## antipolar Pbca Hf0.5Zr0.5O2 (100) slab in vacuum (6 cation layers), indexed on a 10.0 × 5.2 × 5.1 Å cell, Hf and Zr in alternate planes, with 1 H2O taken up on each face per 27 Å² cell
one-shot HSE06 on r2SCAN+rVV10 orbitals and geometries results
remark: not checked against measurements
relative energy ΔE taking the bulk m-phase (P21/c) and isolated H2O at 0 K as zero: 275.9 meV per cation
energy of the parent bulk crystal relative to the bulk monoclinic (P21/c) phase: 54.8 meV per cation

## ferroelectric orthorhombic HfO2, interstitial O, charge +1, spin 1/2, about C1 symmetry, nucleus: O with 1 O at 1.32 Å and 2 Hf at 2.14 to 2.19 Å, part of the defect and with the most spin
HSE06 results
remark: this charge is never the stable one; the electron may be partly the host's own
¹⁷O A-tensor eigenvalue of smallest magnitude: 44.2 MHz
¹⁷O principal hyperfine coupling constant (middle by magnitude): 46.9 MHz
principal component of A(¹⁷O) with the largest absolute value: -224 MHz
core contribution to the ¹⁷O Fermi contact term: 75.3 MHz

## an extra C atom in amorphous Ta36Si14N50, in one cell, at the highest saddle of the easiest endless path, with nearby atoms Si 1.84, Ta 2.03, Ta 2.11, Ta 2.37 Å away, without zero-point energy
PBEsol on rescaled r2SCAN geometries results
remark: not checked against measurements; for H in metallic glasses such barriers are mostly above the measured ones; a learned potential made the glass
activation energy of permeation (per atom, from diamond): 2.71 eV
diffusion energy barrier: 2.86 eV

## ion-pair production in the gas phase (e + CHF2CF2 → C2F4⁺ + H⁻ + e), parent molecule: 1,1,2,2-tetrafluoroethyl radical
CCSD(T)//ωB97X-D3(BJ) results
remark: not checked against measurements
minimum energy thermochemically required for the reaction at 0 K: 11.44 eV

## aqueous ligand substitution [Ti(OH)4(H2O)2] + CH4N2O → [TiO(CH4N2O)(OH)2(H2O)2] + H2O, ligand, in any protonation state: urea
DLPNO-CCSD(T)/CBS//B3LYP-D4 plus ωB97M-V/SMD solvation with no outer waters results
remark: not checked against measurements, and ωB97M-V/SMD's mean absolute error on binding constants is 8.1 log units
log10(K_eq) at T = 25 °C: 5.8

## gaseous BH(OMe), name: hydrido(methoxo)boron
binary-encounter-Bethe (BEB) theory on Hartree-Fock orbitals with an ωB97M-V threshold results
remark: not checked against measurements
total ionisation cross section σ_ion for 8 eV electrons: 0.0193 Å²
total ionisation cross section σ_ion for 10 eV electrons: 0.282 Å²
total ionisation cross section σ_ion for 12 eV electrons: 0.521 Å²
total ionisation cross section σ_ion for 15 eV electrons: 0.939 Å²
total ionisation cross section σ_ion for 20 eV electrons: 2.12 Å²
total ionisation cross section σ_ion for 30 eV electrons: 4.19 Å²

## wurtzite AlN alloyed with Sr and Ti at 8.33% and 8.33% of the cation sites, respectively, stress-free, one quasi-random Al40Sr4Ti4N48 cell
PBEsol results
remark: the same calculation in r2SCAN+rVV10 missed its lab check
high-frequency dielectric constant perpendicular to the c axis: 5.29
ion-clamped dielectric constant parallel to c: 5.59

## gas-phase reaction AlH(CH3)Cl → AlHCl + CH3
r2SCAN+rVV10//PBE0-D3(BJ) results
remark: not checked against measurements
enthalpy of reaction at 298 K: 320.5 kJ/mol

## amorphous 1:4:1 indium-gallium-zinc oxide, O atom (neighbours Ga at 1.84 Å (which has 5 O), Zn at 1.99 Å (4 O), In at 2.20 Å (6 O), In at 2.52 Å (6 O); 3.57 Å from the defect) at interstitial H (charge -1; as H on metal; nearest metals Ga at 1.6 Å, Ga at 2.2 Å, Ga at 3.2 Å, Ga at 3.3 Å and In at 3.4 Å)
r2SCAN results
remark: not checked against measurements; a learned potential made the glass; usually not the lowest form at this charge; includes a lasting rearrangement of the glass; without the cell's charged background, about 0.2 eV higher per unit of positive charge; with the core hole its sign may differ
initial-state O 1s binding energy relative to the average for oxygen in the defect-free film: -0.34 eV
initial-state O 1s core-level binding energy shift relative to the same atom in the defect-free structure: -0.37 eV

## the gas-phase reaction ZnCl2 → ZnCl + Cl
a collision-limit estimate on PBE0-D3(BJ) with Lindemann falloff results
remark: not checked against measurements
log k upper limit (base 10, k in s⁻¹) at 300 °C and 100 Pa N2: -26.9

## SiO2(101) surface (α-cristobalite) bearing 4.9 OH/nm² as single silanols, reaction O-SiHCl2* + H2O → O-SiHCl(OH)* + HCl (co-reactant's ligand exchange; following O-H* + SiHCl3 → O-SiHCl2* + HCl; the grafted Si is bonded to one O of the surface), 1.63 nm² cell
r2SCAN+rVV10 results
remark: the saddle covers only part of the step
minimum possible magnitude of the imaginary frequency at the saddle point: 102 cm-1

## one Co adatom on the Ni(111) surface biaxially compressed by 1.5%
RPBE results
remark: not checked against measurements
minimum activation energy for surface diffusion by hopping: 0.090 eV

## cyclo[CH(Si)CHCHCHCH] adsorbed on Si-terminated tetragonal WSi2(112)
rev-vdW-DF2 results
remark: this method missed its lab check; some starts fell apart, so it may be short-lived
formation energy w.r.t. SiH4(g) + CH4(g) + H2(g): 4.82 eV

## the reaction CH3CH2CH3* → CH3CHCH3* + H* on Al-terminated γ-TiAl(110)
harmonic transition-state theory on r2SCAN+rVV10//rev-vdW-DF2 results
remark: the same calculation in rev-vdW-DF2 missed its lab check on barriers; the slab's lower magnetic state isn't used
log10(k_1/s⁻¹), forward step, T = 200 °C: -2.5
log10(k_1/s⁻¹), forward step, T = 300 °C: 0.0
log10(k_1/s⁻¹), forward step, T = 400 °C: 1.7
lg(k_rev/s⁻¹) at 300 °C, site-normalised, unit coverages: 2.0
log₁₀ of the surface reaction probability per collision from the gas phase at 300 °C: -13.1

## amorphous Si3N4 film surface with NH2 and NH site densities of 4.3 and 4.3 nm⁻², respectively, reaction [C5H7O2]* + HfCl4 → Cl* + [C5H7O2]HfCl3 at a full inhibitor layer of acetylacetone (enol) (bound by Hacac + NH2* → C5H7O2* + NH3; 3.4 per nm²), 1.16 nm² cell
rev-vdW-DF2//r2SCAN+rVV10 results
remark: not checked against measurements; its edge-sharing tetrahedra may be unusually reactive; one patch of a glass that a learned potential made; the slab has a lower form
transition-state energy relative to the separated reactants: 1.84 eV
activation energy E_a referenced to the adsorbed state: 3.13 eV
energy of the adsorbed products relative to the separated reactants: -1.62 eV
reaction energy from the separated reactants to the separated products: -0.50 eV

## low-density non-crystalline InGaZnO4 (mass density 5.53 g/cm³), In atom (neighbours O at 2.06, 2.07, 2.12, 2.22, 2.37 and 2.42 Å; nearest metal Zn at 2.96 Å; 4.57 Å from the defect) at an O vacancy (charge +1; the missing O was bonded to 3 In and 1 Ga; nearest metals In at 1.7 Å, Ga at 2.0 Å, In at 2.5 Å, In at 2.5 Å and Zn at 3.3 Å)
LAK on r2SCAN geometries results
remark: not checked against measurements; a learned potential made the glass; the isotropic part lacks core polarization; this form is never the stable one in HSE06
isotropic hyperfine interaction with the indium-115 nucleus: 56.1 MHz
smallest-magnitude eigenvalue of the In-115 hyperfine matrix: 54.6 MHz
principal value of A(¹¹⁵In) with the second-largest magnitude: 55.3 MHz
¹¹⁵In HFCC (largest-magnitude principal component): 58.4 MHz